MACE-MPA-0+D3(BJ) (machine-learned potential) run on tetragonal Sr3SiO5 (tristrontium silicate) (#130), substitutional silver on the strontium site (6-fold site), 1 in every 12 substituted finished: substitution energy = 5.7 eV
r²SCAN run on orthorhombic MnB (manganese monoboride) (#63), substitutional lutetium on the manganese site, 25% Lu doping finished: cell parameter a = 3.211 Å, b-axis length = 8.529 Å, c-axis lattice parameter = 3.023 Å, mean distance between the dopant and its 7 nearest neighbours = 2.449 Å, volumetric strain based on volume per atom = 24.06 %
r²SCAN run on cubic BeCd3S4 (#215), substitutional antimony on the sulfur site, 1 in every 16 substituted finished: cell parameter a = 5.660 Å, ⟨d_NN⟩ at the dopant site = 2.429 Å, volumetric strain based on volume per atom = 2.384 %
LDA run on orthorhombic ordered Sr0.5Ca0.5Al2O4 (#44), neutral vacant oxygen site (site 2 of 3), 42-atom supercell, elemental reference states (remark: doubtful: it includes the strain energy of another functional's geometry) finished: E_form = 6.7 eV
N12 run on orthorhombic Sc3MnCu2Pb3 (#38) (remark: doubtful: it includes the strain energy of another functional's geometry) finished: ScCuPb–ScMnPb mixing energy (P-62m endmembers as reference) = 27.66 meV/atom
r²SCAN run on tetragonal MgRh4NiIn2 (#123) finished: DOS within ~0.4 eV of E_F = 0.486 states/eV per atom, spin polarization around the Fermi energy = -47.38 %, max. atomic spin moment m_s = 1.158 Bohr magnetons
LDA run on (001)-oriented monoclinic ScGa2AlO6 surface (#15), 5.2-Å-thick slab finished: ionization potential = 7.4 eV
r²SCAN run on tetragonal Sr2SnO4 (strontium orthostannate) (#138), substitutional calcium on the strontium site, 1 in every 8 substituted finished: cell parameter a = 5.754 Å, c-axis lattice parameter = 12.47 Å, mean distance between the dopant and its 7 nearest neighbours = 2.581 Å, volumetric strain based on volume per atom = -0.941 %
r²SCAN run on (010)-oriented orthorhombic ZnVO3 surface (#63), 15.2-Å-thick slab finished: ionization potential = 5.7 eV
rVV10 run on rhombohedral Tl2ZrBr6 (#148) (remark: doubtful: the cell is unstable against strain in DFT) finished: C11 = 23.01 GPa, C12 = 18.23 GPa, C13 = 16.53 GPa, C33 = 33.49 GPa, C44 = 1.71 GPa
r²SCAN run on Sc8Ru2Al (Cm) finished: cell parameter a = 8.067 Å, b-axis length = 14.68 Å, c-axis lattice parameter = 4.864 Å
HSE06 run on tetragonal MnSn2 (manganese distannide) (#140), substitutional calcium on the manganese site, 12.5% Ca doping finished: DOS within ~0.4 eV of E_F = 0.442 states/eV per atom, spin polarization around the Fermi energy = -21.43 %, M_tot per cell = 26.77 Bohr magnetons, max. atomic spin moment m_s = 4.362 Bohr magnetons
PBEsol run on SrMg5In2 (Immm), Al substituting for In, 1 in 6 finished: substitution energy = 0.5 eV
PBEsol run on CoCu (R-3m) finished: volume = 11 A^3/atom
PET-OMat-S (machine-learned potential) run on SrAg2Zn2 (P4/nmm) finished: formation energy per atom = -0.2 eV/atom
LDA run on CdZn4SSe4 (I-4m2), (100) surface, 6.0 Å film (remark: doubtful: it includes the strain energy of another functional's geometry) finished: γ_surf = 0.5 J m-2
PBEsol run on (110)-oriented tetragonal ScZr3Cu4 surface (#123), 6.8-Å-thick slab finished: DOS within ~0.2 eV of E_F = 1.116 states/eV per atom
AM05 run on orthorhombic ordered GaAs0.75Sb0.25 (#20), substitutional selenium on the arsenic site (site 1 of 2), 1 in every 12 substituted finished: computed energy of the lowest unoccupied state relative to the highest occupied state = 0.000 eV
HISS+SOC run on (100)-oriented tetragonal Cs2CdGeTe4 surface (#121), 9.0-Å-thick slab finished: ionization potential = 5.7 eV
r²SCAN run on monoclinic PdAg4Sn (#12) finished: volume = 18 A^3/atom
PET-OMat-S (machine-learned potential) run on monoclinic Zr2PtGeSi (#12) finished: θ_D from the mean sound velocity = 347.3 K
PBEsol run on tetragonal BaGaAlS4 (#125) finished: C44 = 16.80 GPa, polycrystalline Poisson's ratio ν (Hill average) = 0.270, polycrystalline longitudinal sound velocity = 4.191 km s⁻¹, speed of sound (shear waves, polycrystal) = 2.352 km s⁻¹, θ_D from the mean sound velocity = 266.9 K
PBEsol+DMFT run on monoclinic Cu2SO5 (#12), substitutional nitrogen on the oxygen site (site 3 of 4), 1 in every 20 substituted finished: maximum dynamically screened moment of a d shell in the paramagnetic state = 0.960 Bohr magnetons, largest unscreened (instantaneous) d-shell local moment = 1.065 Bohr magnetons
HSE06 run on rhombohedral Na2PbMnBr6 (#146), substitutional sulfur on the bromine site (site 1 of 2), 1 in every 18 substituted finished: cell parameter a = 7.362 Å, c-axis lattice parameter = 19.72 Å, mean distance between the dopant and its 4 nearest neighbours = 2.741 Å, volumetric strain based on volume per atom = -1.229 %
vdW-DF3-opt2 run on trigonal MgYZn (#157), substitutional aluminum on the magnesium site, 1 in every 9 substituted (remark: doubtful: it includes the strain energy of another functional's geometry) finished: substitution energy = -0.6 eV
rVV10 run on monoclinic TiVSn2S8 (#10) (remark: without LO-TO splitting) finished: highest Γ-point phonon frequency = 314 cm⁻¹
HSE06 run on orthorhombic IrCu2Al4 (#65), neutral copper antisite on the aluminum site (12-fold site), 28-atom supercell finished: DOS within ~0.4 eV of E_F = 0.202 states/eV per atom
HSE06 run on Ge2SnF8, sheet finished: electron affinity χ = 3.0 eV
r2SCAN+rVV10 run on tetragonal CoPd6Zn (#123), neutral hydrogen interstitial defect, 32-atom supercell finished: DOS within ~0.4 eV of E_F = 0.832 states/eV per atom, spin polarization around the Fermi energy = -22.17 %, M_tot per cell = 12.81 Bohr magnetons, max. atomic spin moment m_s = 2.305 Bohr magnetons
r²SCAN run on Hf6C5O (C2/m), (010) surface, 9.8 Å film finished: vacuum work function = 3.6 eV
vdW-DF2 run on orthorhombic La2Rh2Pd (#71) finished: DOS within ~0.2 eV of E_F = 0.464 states/eV per atom
rVV10 run on WSeTe (Pmmn), Bi substituting for Se, 1 in 8 finished: substitution energy = 2.1 eV